Simulation summary

transition-state theory on r2SCAN+rVV10 run on methyl-terminated amorphous SiO2 with residual OH (2.8 Si-CH3 and 1.4 OH per nm²), a model of SiOCH, reaction O-H* + Ru(EtCp)2 → O-Ru(EtCp)* + EtCpH (Ru(EtCp)2 = bis(ethylcyclopentadienyl)ruthenium) at a full inhibitor layer of benzoic acid (bound by PhCOOH + OH* → C7H5O2* + H2O; 0.7 per nm²), surface cell area 1.45 nm², p = 10 Pa (remark: not checked against measurements; one patch of a glass that a learned potential made; the separated products may be too high; the slab may have a lower form; with estimated vibrations) finished: Ea for desorption of the gaseous product (Arrhenius, 250 °C) = 1.30 eV, log10 of the prefactor of desorption of the gaseous product in s⁻¹ at 250 °C = 19.2, log10(k_des/s⁻¹) of the gaseous product at 250 °C = 6.7
transition-state theory on r2SCAN+rVV10 run on amorphous Si3N4 with 4.3 NH2 and 4.3 NH per nm², reaction N-H* + HfCl4 → N-HfCl3* + HCl at a full inhibitor layer of butanal (bound by butanal → C4H8O*; 0.9 per nm²), 1.16 nm² cell, gas at 10 Pa (remark: not checked against measurements; its edge-sharing tetrahedra may be unusually reactive; one patch of a glass that a learned potential made; the slab has a lower form; with estimated vibrations) finished: Ea for desorption of the gaseous product (Arrhenius, 250 °C) = 0.38 eV, log10 of the prefactor of desorption of the gaseous product in s⁻¹ at 250 °C = 15.8, log10(k_des/s⁻¹) of the gaseous product at 250 °C = 12.1
transition-state theory on r2SCAN+rVV10 run on amorphous HfO2 with 6.7 OH per nm², reaction O-H* + Ta(NMe2)5 → O-Ta(NMe2)4* + HNMe2 (Ta(NMe2)5 = pentakis(dimethylamido)tantalum), 1.19 nm² cell, gas at 10 Pa (remark: not checked against measurements; a lower, reacted state exists; an upper limit; one patch of a glass that a learned potential made) finished: Ea for desorption of the gaseous product (Arrhenius, 250 °C) = 0.68 eV, log10 of the prefactor of desorption of the gaseous product in s⁻¹ at 250 °C = 18.6, log10(k_des/s⁻¹) of the gaseous product at 250 °C = 12.0
transition-state theory on r2SCAN+rVV10 run on amorphous Al2O3 with 7.2 OH per 100 Å² of surface, reaction O-H* + HfCl4 → O-HfCl3* + HCl, surface cell area 1.11 nm², p = 10 Pa (remark: not checked against measurements; one patch of a glass that a learned potential made; other bonds change too; the slab has a lower form) finished: Ea for desorption of the gaseous product (Arrhenius, 250 °C) = 0.21 eV, log10 of the prefactor of desorption of the gaseous product in s⁻¹ at 250 °C = 14.5, log10(k_des/s⁻¹) of the gaseous product at 250 °C = 12.6